Crystal  System  Method  Remark  Result
V_N near the HfO2/GaN(0001) interface  1.5 Å into the GaN from interface 1, the Ga face, (0001), of GaN against HfO2, total charge +2, reaction: H in the N vacancy → the vacancy + H on a nearby anion  HSE06 + transition-state theory with a kT/h prefactor  one path at one site in one model; an end point may not be fully relaxed; the products have a lower arrangement; not checked against measurements  base-10 logarithm of the reverse rate constant (s⁻¹) including zero-point energy at 125 °C 4.4; base-10 logarithm of the reverse rate constant (s⁻¹) including zero-point energy at 400 °C 8.1
amorphous multicomponent oxide with In, Ga and Zn cations in a mole ratio of 5:1:6  Ga atom (bonded to 5 O; 3.69 Å from the defect) at an O vacancy (charge 0; the missing O was bonded to 2 In and 2 Zn; nearest metals In at 1.8 Å, In at 1.9 Å, Zn at 2.0 Å, Zn at 2.6 Å and Ga at 3.7 Å)  r2SCAN  not checked against measurements; a learned potential made the glass; with the core hole its sign may differ  initial-state chemical shift of the Ga 1s binding energy from its mean in the defect-free film -0.24 eV; Ga 1s BE shift (initial state only, same atom, defective minus pristine) 0.09 eV